Calculated properties

Crystal	Symmetry	Method	Theoretical band gap [eV]
CuBaSbSe₃	P2₁/m	HSE06	1.24
Lu-Au compound LuAu₄	I4/m	r2SCAN	0.00
TlBiTe2	R-3m	HSE06	0.68
CdTlAsTe₃	R3m	HSE06	0.48